DFT results

wurtzite ZnO in P63mc, Cu on Zn's site next to Na on Zn's site, charge 0, spin 1, about Cs symmetry, nucleus: Na with 4 O at 2.17 to 2.25 Å, part of the defect, 3.17 Å from the atom with the most spin by hybrid DFT (HSE06) (remark: the isotropic part lacks core polarization) -> A(²³Na) principal component of smallest magnitude 0.64 MHz, principal component of the sodium-23 hyperfine interaction with the second-largest magnitude -1.24 MHz, ²³Na A-tensor eigenvalue with the largest absolute value -1.78 MHz